compound; symmetry; case; method; remark; result; measured
tetragonal NbIrCuAl; P4₂/mmc; -; OFR2; -; formation energy -0.35 eV per atom; -
cubic titanium(III) phosphide (TiP); Fm3̄m; -; DFT (r2SCAN); -; "density 4.229 g/cm³; mean distance to the nearest neighbour 2.492 Å; lattice constant a 4.985 Å; mean distance from the Ti site to its 6 nearest neighbours 2.492 Å"; TiP (P63/mmc): density 4.27 g/cm³ (X-ray)
orthorhombic CoAg₂Al₂; Imm2; -; DFT-PBEsol; -; computed band gap 0.00 eV; -
tetragonal PdGa₂F₅; P4/mmm; -; DFT (r2SCAN); -; "density 4.149 g/cm³; mean distance to the nearest neighbour 2.200 Å; lattice constant a 5.717 Å; lattice constant c 4.173 Å; mean distance from the Ga site to its 10 nearest neighbours 2.896 Å"; -
monoclinic Ca₄Mg₂As₂BiSb; Cm; -0.5% uniaxial strain parallel to [001]; DFT-PBEsol; -; computed band gap 0.85 eV; -
monoclinic Zr₂NbWN₄; C2/m; -; SevenNet-l3i5 (machine-learned potential); -; lowest optical phonon at the zone centre (negative if imaginary) -44.98 cm⁻¹; -
β-krypton(II) fluoride; P4₂/mnm; pressure: 2 GPa; r2SCAN+D3(BJ); without LO-TO splitting; highest zone-center phonon frequency 530 cm⁻¹; -
YCo; Cmcm; -; DFT (r2SCAN); -; longest distance from Y to its first shell of neighbours 3.068 Å; -